amorphous ternary oxide containing gallium and zinc in a mole ratio of 1 to 5, Zn atom (bonded to 4 O; to 3 O without the defect; 3.90 Å from the defect) at interstitial H (charge -1; as H on metal; nearest metals Zn at 1.6 Å, Zn at 1.7 Å, Zn at 3.1 Å, Zn at 3.5 Å and Ga at 3.5 Å); LAK on r2SCAN geometries (remark: such values missed their lab check; a learned potential made the glass; usually not the lowest form at this charge; includes a lasting rearrangement of the glass); ⁶⁷Zn quadrupolar coupling constant C_Q 18.8 MHz